Simulation summary

Within r2SCAN, orthorhombic hafnia [Pca21] (polar orthorhombic, axes b < c < a, uniaxial tension along [010], other stresses relaxed) is found to have a distance between the Hf-O neighbours that the load stretches most (at 12.5% tensile strain) of 2.216 Å, a distance between the Hf-O neighbours that the load stretches most (at 15% tensile strain) of 2.329 Å, a distance between the Hf-O neighbours that the load stretches most (at 16.2% tensile strain) of 2.395 Å and a distance between the Hf-O neighbours that the load stretches most (at 17.5% tensile strain) of 2.474 Å.